DFT results

Task: estimate the PET-OMat-S (machine-learned potential) result for Al4TiC4 (P-3m1) (under uniaxial strain of +3% in the [1-100] direction).
Answer: E_strained − E_unstrained 8.610 meV per atom and stress along the uniaxial loading direction (positive for tension) 8.002 GPa